the reaction Mo(CH2CHCH2)4* → Mo(CH2CHCH2)3* + CH2CHCH2* on Mo(110) by harmonic transition-state theory on optB88-vdW//rev-vdW-DF2 (remark: the same calculation in rev-vdW-DF2 missed its lab check on barriers) -> log10 k_fwd (s⁻¹) at 200 °C 6.5, log10 k_fwd (s⁻¹) at 300 °C 7.6, log10 k_fwd (s⁻¹) at 400 °C 8.4, 300 °C reverse rate constant per site at unit coverages, log10(k/s⁻¹) -28.5, log10 of the reactive sticking coefficient at 300 °C 0.0
SiCl2CH3* fragmentation step giving CH3* + SiCl2* on an Ni(111) slab by harmonic transition-state theory on rev-vdW-DF2 (remark: this method missed its lab check on barriers) -> log10 k_fwd (s⁻¹) at 200 °C 4.6, log10 k_fwd (s⁻¹) at 300 °C 5.9, log10 k_fwd (s⁻¹) at 400 °C 6.9, 300 °C reverse rate constant per site at unit coverages, log10(k/s⁻¹) 6.6
surface reaction CH3CH(ads) + O(ads) → CH3C(ads) + OH(ads) on W(110) by harmonic transition-state theory on RPBE//rev-vdW-DF2 -> log10 of the forward rate constant in s⁻¹ at 200 °C, per site at unit coverages 1.4, log10 of the forward rate constant in s⁻¹ at 300 °C, per site at unit coverages 3.5, log10 of the forward rate constant in s⁻¹ at 400 °C, per site at unit coverages 4.9, 300 °C reverse rate constant per site at unit coverages, log10(k/s⁻¹) 4.5
the reaction SiCH3* → CH3* + Si* on Si-terminated CoSi2(111) by harmonic transition-state theory on optB88-vdW//rev-vdW-DF2 (remark: the same calculation in rev-vdW-DF2 missed its lab check on barriers) -> log10 k_fwd (s⁻¹) at 200 °C -2.4, log10 k_fwd (s⁻¹) at 300 °C 0.2, log10 k_fwd (s⁻¹) at 400 °C 2.1, 300 °C reverse rate constant per site at unit coverages, log10(k/s⁻¹) 3.1
Mo(PF3)5* dissociation to Mo(PF3)4* + PF3* on Mo3Si(110)-Si by harmonic transition-state theory on r²SCAN+rVV10//rev-vdW-DF2 (remark: the same calculation in rev-vdW-DF2 missed its lab check on barriers; a ligand is bound by another atom than usual) -> log10 k_fwd (s⁻¹) at 200 °C 12.4, log10 k_fwd (s⁻¹) at 300 °C 12.4, log10 k_fwd (s⁻¹) at 400 °C 12.4
reaction of adsorbed Ru(CH3CH(CH2)CH3)Cl3 with adsorbed H to give adsorbed RuCl3 and CH3CH(CH3)CH3 on Al-terminated RuAl(100) by harmonic transition-state theory on rev-vdW-DF2 (remark: this method missed its lab check on barriers; a lower minimum lies just before the saddle) -> log10 of the forward rate constant in s⁻¹ at 200 °C, per site at unit coverages 9.2, log10 of the forward rate constant in s⁻¹ at 300 °C, per site at unit coverages 9.9, log10 of the forward rate constant in s⁻¹ at 400 °C, per site at unit coverages 10.5
cyclo[CCCHCHCCCHCH]* → CHCHCCCHCHCC* on the Al/Ir-terminated (110) surface of IrAl by harmonic transition-state theory on r²SCAN+rVV10//rev-vdW-DF2 (remark: the same calculation in rev-vdW-DF2 missed its lab check on barriers) -> log10 k_fwd (s⁻¹) at 200 °C -8.2, log10 k_fwd (s⁻¹) at 300 °C -4.3, log10 k_fwd (s⁻¹) at 400 °C -1.6, log10 kr (s⁻¹) for the reverse reaction at 300 °C -4.4
the reaction CH2CH* + O* → CH2C* + OH* on Ru(10-15) by harmonic transition-state theory on optB88-vdW//rev-vdW-DF2 (remark: the same calculation in rev-vdW-DF2 missed its lab check on barriers) -> log10 of the forward rate constant in s⁻¹ at 200 °C, per site at unit coverages 0.3, log10 of the forward rate constant in s⁻¹ at 300 °C, per site at unit coverages 2.6, log10 of the forward rate constant in s⁻¹ at 400 °C, per site at unit coverages 4.2, 300 °C reverse rate constant per site at unit coverages, log10(k/s⁻¹) -0.2
decomposition of surface-bound CH2C(CH2)O to surface-bound CH2C(CH)O and hydrogen adatom on Cu(111) by harmonic transition-state theory on rev-vdW-DF2 (remark: this method missed its lab check on barriers) -> log10 k_fwd (s⁻¹) at 200 °C -3.0, log10 k_fwd (s⁻¹) at 300 °C -0.2, log10 k_fwd (s⁻¹) at 400 °C 1.7, 300 °C reverse rate constant per site at unit coverages, log10(k/s⁻¹) 8.1
bond-breaking step that turns adsorbed Al(CH2CHCH2)Cl into adsorbed Al(CH2CHCH2) plus chlorine adatom on Al/Rh-terminated RhAl(110) by harmonic transition-state theory on RPBE//rev-vdW-DF2 -> log10 k_fwd (s⁻¹) at 200 °C 8.2, log10 k_fwd (s⁻¹) at 300 °C 9.1, log10 k_fwd (s⁻¹) at 400 °C 9.7, 300 °C reverse rate constant per site at unit coverages, log10(k/s⁻¹) 12.2
O abstraction from adsorbed cyclo[CH(O)CHCHCHCH] by the Ir(111) surface to form Cp(ads) and O(ads) by harmonic transition-state theory on r²SCAN+rVV10//rev-vdW-DF2 (remark: the same calculation in rev-vdW-DF2 missed its lab check on barriers) -> log10 k_fwd (s⁻¹) at 200 °C 2.1, log10 k_fwd (s⁻¹) at 300 °C 4.0, log10 k_fwd (s⁻¹) at 400 °C 5.4, 300 °C reverse rate constant per site at unit coverages, log10(k/s⁻¹) -0.9
CoH(PF3)2* dissociation into CoH(PF3)* and PF3* on the Co/Si-terminated CoSi(100) surface by harmonic transition-state theory on r²SCAN+rVV10//rev-vdW-DF2 (remark: the same calculation in rev-vdW-DF2 missed its lab check on barriers; the slab's lower magnetic state isn't used) -> log10 k_fwd (s⁻¹) at 200 °C 2.7, log10 k_fwd (s⁻¹) at 300 °C 4.4, log10 k_fwd (s⁻¹) at 400 °C 5.7, 300 °C reverse rate constant per site at unit coverages, log10(k/s⁻¹) 1.8
dissociation of Al(CH3CH(CH2)CH3)I2* into AlI2* and CH3CH(CH2)CH3* on Al-terminated Al3Ti(110) by harmonic transition-state theory on rev-vdW-DF2 (remark: this method missed its lab check on barriers; an adsorbate has partly split) -> log10 k_fwd (s⁻¹) at 200 °C 8.1, log10 k_fwd (s⁻¹) at 300 °C 8.8, log10 k_fwd (s⁻¹) at 400 °C 9.3
Rh(211): cyclo[CCH2CH2CHCHCH2CH2CH]* → cyclo[CCH2CH2CHCHCHCH2CH]* + H* by harmonic transition-state theory on optB88-vdW//rev-vdW-DF2 (remark: the same calculation in rev-vdW-DF2 missed its lab check on barriers) -> log10 k_fwd (s⁻¹) at 200 °C 8.8, log10 k_fwd (s⁻¹) at 300 °C 9.5, log10 k_fwd (s⁻¹) at 400 °C 10.0, 300 °C reverse rate constant per site at unit coverages, log10(k/s⁻¹) 6.0
decomposition of surface-bound CCO to surface-bound C2 and oxygen adatom on Co(0001) by harmonic transition-state theory on RPBE//rev-vdW-DF2 -> log10 k_fwd (s⁻¹) at 200 °C -13.2, log10 k_fwd (s⁻¹) at 300 °C -8.8, log10 k_fwd (s⁻¹) at 400 °C -5.7, 300 °C reverse rate constant per site at unit coverages, log10(k/s⁻¹) -2.8
reaction TaH2Cp2* → TaHCp2* + H* on Si-terminated TaSi2(10-12) by harmonic transition-state theory on optB88-vdW//rev-vdW-DF2 (remark: the same calculation in rev-vdW-DF2 missed its lab check on barriers; the barrier may be too low, as DFT didn't follow the whole path; the barrier may be far too high, as the path may not begin at the reactant's lowest pose) -> log10 k_fwd (s⁻¹) at 200 °C 4.8, log10 k_fwd (s⁻¹) at 300 °C 6.3, log10 k_fwd (s⁻¹) at 400 °C 7.4, 300 °C reverse rate constant per site at unit coverages, log10(k/s⁻¹) 6.7